Simulation summary

bare Ni(111), surface Ni atom (bonded to 9 Ni, and to O and C of the adsorbate; 0.1 Å above the adsorbate-free surface's top heavy atom) beside the adsorbed product of the step CoCp(CO)2 → Co(C5H5)(CO)* + CO*, coverage 1.20 per nm² by r2SCAN on r2SCAN+rVV10 geometries (remark: the product may have lower forms) → Bader charge of Ni (ground state) 0.20 e, Bader charge of Ni (with the core hole, counting its charge) 0.31 e, local spin moment of Ni (ground state) 0.73 μB, local spin moment of Ni (with the core hole) -0.04 μB
interstitial Ni in a-SiCN:H with 39 at.% H, total charge 0, sample mean over the set of cells by DFT (r2SCAN) (remark: the glass is a bond-switching model) → Bader charge of Ni (at the transition state of migration) 0.11 e, strain energy of the glass (at the transition state of migration) 0.57 eV